Computed values

The reaction CCTBA → CO* + C11H10Co2O5* (dissociative adsorption) on Pt(111) clean surface (in-plane supercell area 1.07 nm²) was studied in RPBE//r2SCAN+rVV10 (remark: r2SCAN+rVV10 missed its lab check on barriers; its electronic state is in doubt), where its activation barrier (from the adsorbed state) equals 0.27 eV, its transition-state energy (relative to the separated reactants) equals 0.42 eV, its reverse barrier equals 0.50 eV and its overall barrier (largest rise from any state to a later one) equals 0.42 eV.

The band of the Si-O stretch of OH bonded to Si (mixed with the motion of the slab's own bonds; one mode per cell) at the reacting site after the step O-HfCl3* + H2 → O-HfHCl2* + HCl (earlier: HfCl4 binds at O-H and loses Cl as HCl) on (101)-oriented alpha-cristobalite SiO2 with 4.9 Q3 Si-OH surface sites per nm² (1.6 nm² per periodic cell) was studied in rev-vdW-DF2 (remark: not checked against measurements; the product may have lower forms), where its infrared intensity (per cell, field normal to the surface) equals 16 km/mol.

A freestanding 0.42 nm thick membrane with (10-10) surface orientation, made of trigonal Ni2Al3 (P-3m1) (4-atomic-layer slab with two Al-terminated surfaces) was studied in PBEsol on rescaled r2SCAN geometries (remark: not checked against measurements), where its excess energy over the bulk crystal (0 K, surplus atoms referred to Al metal) equals 0.636 eV/atom and its excess energy per nominal surface area (0 K, surplus atoms referred to Al metal) equals 1.57 J/m².

Within r2SCAN-D4//ωB97X-D3(BJ), a ligand-transfer intermediate in the gas-phase reaction PtCl2(CO)2 + GeH4 → PtHCl(CO)2 + GeH3Cl (on the singlet surface, with no reacting bonds present except the existing Pt–Cl and the new Pt–H) (remark: not checked against measurements) is found to have an enthalpy at 298 K relative to the separated reactants of 30.7 kJ/mol.

The band of the symmetric C-H stretch of CH3 bonded to Si (3 modes per cell) at the reacting site before the step SiMe3* → SiMe2* + Me* (earlier: SiMe3(NMe2) dissociates at its bond to NMe2) on clean Ir(111) surface (1.0 nm² per periodic cell) was studied in r2SCAN+rVV10, where its mean length of the stretching bonds equals 1.097 Å and its Cartesian force constant between the bond's two atoms (along the bond) equals 29.4 eV/Å².

An In atom (bonded to 6 O; 3.84 Å from the defect) at an O vacancy holding one H (charge +1; as H on metal; the missing O was bonded to 3 In and 1 Zn; nearest metals In at 2.2 Å, In at 2.3 Å, Zn at 2.7 Å, In at 2.7 Å and Zn at 3.6 Å) in amorphous In-Ga-Zn oxide (In:Ga:Zn = 10:1:1) was studied in r2SCAN (remark: not checked against measurements; a learned potential made the glass; without the cell's charged background, about 0.2 eV higher per unit of positive charge; with the core hole its sign may differ), where its initial-state In 1s binding-energy shift (relative to its element's mean in the defect-free film) equals 0.30 eV and its initial-state In 1s binding-energy shift (relative to the same atom without the defect) equals 0.11 eV.

An N atom (in C6H18N3Zr; bonded to 2 C and Zr, and to Ti of the surface; one of 2 alike) of the adsorbed product of the step Zr(NMe2)4 → Zr(NMe2)3* + NMe2* on bare TiN(100) (coverage 0.86 per nm²) was studied in r2SCAN ΔSCF on r2SCAN+rVV10 geometries (remark: not checked against measurements; the program warned about the relaxation's electronic state; the product may have lower forms), where its initial-state part of the N 1s shift (relative to N bonded to 2 C and Zr in gaseous Zr(NMe2)4, after adding the adsorbate-free surface's work function) equals 0.93 eV.

Within HSE06, interstitial H near the Al2O3/Si(001) interface (1.0 Å into the amorphous Al2O3 from interface 2, the lower (001) face of Si against Al2O3, bonded to 1 O at charge +1, bonded to 1 Si at charge -1, Fermi level at the VBM of Si, against H2 molecules) (remark: one site in one model; its depth differs with its charge; not checked against measurements) is found to have a formation energy (charge -1) of 1.24 eV.

An O atom (bonded to 3 In and 1 Ga; 2.79 Å from the defect) at an O vacancy with one H 4.1 Å away (charge -1; as H on metal; the missing O was bonded to 1 In and 2 Ga; the metals nearest to the vacant site are In at 1.6 Å, In at 1.6 Å, In at 2.9 Å, In at 3.2 Å and Ga at 3.5 Å) in amorphous oxide of In and Ga in the atomic ratio 2:1 was studied in LAK on r2SCAN geometries (remark: such values missed their lab check; a learned potential made the glass; metals trap two of the electrons, and in HSE06 such forms are almost never as stable as charge +1), where its quadrupole coupling C_Q of ¹⁷O equals 2.40 MHz.

gaseous Hf(MeCp)2 (name: bis(methylcyclopentadienyl)hafnium) was studied in binary-encounter-Bethe (BEB) theory on G0W0 levels//ωB97X-D3(BJ) (remark: not checked against measurements; a ground state's spin is unsure), where its peak total electron-impact ionization cross section equals 37.5 Å² and its electron energy at the peak of the ionization cross section equals 66 eV.

Within PBEsol, the band of the scissor of GeH2 bonded to two Ge (mixed with the scissor of GeH2 bonded to Ge; one mode per cell) at the reacting site after the step Ge2H6(g) → Ge2H5* + H* (at neighbouring atoms of two dimers in one row (bare Si and bare Ge)) on clean Si(001)-2×1 (2.4 nm² cell) (remark: not checked against measurements; the product may have lower forms) is found to have an infrared intensity (per cell, field normal to the surface) of 36 km/mol.

Carbon incorporated on the nitrogen sublattice paired with a nitrogen monovacancy (C_N–V_N) in cubic BN (F-43m) (in the lowest-energy configuration along its migration path) was studied in HSE06 (remark: not checked against measurements), where its relaxation volume (charge 0) equals 0.8 Å³.

An ordered monolayer of the thiol C4H10S (R-SH → RS* + H*, R = butyl, H* on a surface anion) on bare (-111)-oriented monoclinic ZrO2 surface was studied in BEEF-vdW on rev-vdW-DF2 geometries (remark: not checked against measurements; a small difference, which magnifies errors; at one density or more, protons moved, so the layer isn't quite the equation's product), where its reaction energy per added molecule (on going from 2.25 to 4.51 per nm², negative if favourable) equals -0.7 eV.

Within r2SCAN, InSb (F-43m) with S on 6.25% of the Sb sites (9.0×10²⁰ cm⁻³) (periodic array of neutral dopants, at the undoped r2SCAN+rVV10 lattice, no spin-orbit coupling) (remark: not checked against measurements; the doped cell's gap is inverted) is found to have a shift of the valence band edge on doping (aligned at the host's cores) of -0.136 eV, a spectral weight kept by the valence band edge of 91 %, a share of the valence band edge on S of 1.7 %, a shift of the conduction band edge on doping (aligned at the host's cores) of -0.353 eV, a spectral weight kept by the conduction band edge of 89 % and a share of the conduction band edge on S of 2.9 %.

a regular Si-O bond near the interface of SiO2 on the polar faces of Al0.25Ga0.75N (1.6 Å into the amorphous SiO2 from interface 1, the metal face, (0001), of Al0.25Ga0.75N against SiO2, total charge 0, reaction: Si-O + HF → Si-F + H-O) was studied in r2SCAN+rVV10 + transition-state theory with a kT/h prefactor (remark: one path at one site in one model; may include a change elsewhere in the stack; not checked against measurements), where its log10 of the zero-point-corrected forward rate per second (at 125 °C) equals -8.0, its log10 of the zero-point-corrected forward rate per second (at 400 °C) equals 0.8, its log10 of the zero-point-corrected reverse rate per second (at 125 °C) equals -21.1 and its log10 of the zero-point-corrected reverse rate per second (at 400 °C) equals -7.0.

Vacancy-mediated migration of indium in tetragonal NbAl3 (I4/mmm) (substitutional on the Al site, paired with an Al vacancy, chemical potentials limited by the elemental phases or spontaneous vacancy formation, competing compounds neglected) was studied in RPBE on r2SCAN geometries (remark: the same calculation in r2SCAN missed its lab check; diffusion in real samples may be far faster), where its activation energy of diffusion with equilibrium vacancies (Nb-rich) equals 2.22 eV and its activation energy of diffusion with equilibrium vacancies (Al-rich) equals 2.78 eV.

Within PBEsol on r2SCAN geometries, Au-for-Zr substitution in amorphous Zr41Si11N48 (averaged over sites) (remark: not checked against measurements; a learned potential made the glass) is found to have a substitution energy (against bulk Au and bulk Zr) of 3.90 eV.

Within LAK ΔSCF on r2SCAN geometries, an In atom (with a share of the trapped electrons; neighbours O at 2.14, 2.15, 2.15 and 2.21 Å; nearest metal In at 2.73 Å; 2.3 Å from the defect) at an O vacancy holding one H (charge -1; as H on metal; the missing O was bonded to 3 In; nearest metals In at 1.7 Å, In at 2.3 Å, In at 2.5 Å, In at 3.0 Å and In at 3.0 Å) in amorphous In-Zn oxide (In:Zn = 2:1) (remark: not checked against measurements; a learned potential made the glass; the structure isn't a minimum in HSE06; it may ionize in a larger cell; metals trap two of the electrons, and in HSE06 such forms are almost never as stable as charge +1; without the cell's charged background, about 0.2 eV higher per unit of positive charge) is found to have a core-level In 3d binding-energy shift (relative to its element's mean in the defect-free film) of -0.31 eV.

Within DD-RSH-CAM, iridium incorporated on the tantalum sublattice (Ir_Ta) in orthorhombic Ta3N5 (Cmcm) (Wyckoff position 8f, coordinated by 6 N at 2.09 Å on average) is found to have a distance from the Ir atom to its nearest neighbour, N (charge +3) of 1.96 Å, a displacement of the Ir atom from the lattice site (charge +3) of 0.10 Å, a distance from the Ir atom to its nearest neighbour, N (charge +2) of 1.98 Å, a displacement of the Ir atom from the lattice site (charge +2) of 0.25 Å, a distance from the Ir atom to its nearest neighbour, N (charge -1) of 2.02 Å and a displacement of the Ir atom from the lattice site (charge -1) of 0.07 Å.

The reaction Mn(CF3COO)* + Cl* + CF3COOH(g) → Mn(CF3COO)2* + HCl(g) at a top Mn atom (originally bonded to 5 Cl) on (10-14) facet of MnCl2 (1.58 nm² slab cell) was studied in ωB97M-V//r2SCAN+rVV10 (remark: not checked against measurements), where its reaction energy of the ligand's uptake equals 0.16 eV.

Within HSE06+D3(BJ), a complex of one sulfur vacancy and 2 fluorine atoms near the interface of amorphous HfO2 on single-layer WS2 (located in the single layer of WS2, 1.5 Å off interface #1) (remark: one site in one model) is found to have a net spin moment (charge state +2) of 0.00 μB.

Hafnium incorporated on the aluminum sublattice paired with lanthanum incorporated on the aluminum sublattice (Hf_Al–La_Al) in alpha-Al2O3 (charge 0, spin 1/2, about C3 symmetry, nucleus: Al with 6 O at 1.84 to 2.01 Å, 3.57 Å from the atom with the most spin, mean of 3 alike) was studied in PBEsol on HSE06 geometries (remark: the isotropic part lacks core polarization), where its isotropic ²⁷Al hyperfine coupling a equals 2.50 MHz and its axial ²⁷Al hyperfine coupling b (A∥ = a + 2b) equals 0.47 MHz.

Within HISS, manganese incorporated on the boron sublattice (Mn_B) in zinc-blende BAs (total magnetic moment 4 μB for q = 0 and 5 μB for q = -1) (remark: such values missed their lab check) is found to have an emission width at 0 K (electron capture at charge 0) of 0.12 eV and an emission width at 0 K (hole capture at charge -1) of 0.12 eV.

the aqueous oxidation of the Si-H bond of SiH(NH2)2-H (a cluster model of hydrogen-rich nitride or polysilazane) by peracetic acid (1 M etchant, +3 explicit H2O, multi-step oxidation) was studied in ωB97M-V/SMD//B3LYP-D4 (remark: this method missed its lab check; no saddle was found, so a constrained structure stands in for it), where its electronic energy of the first transition state relative to the separated reactants (Si-O forms) equals -28.7 kJ/mol.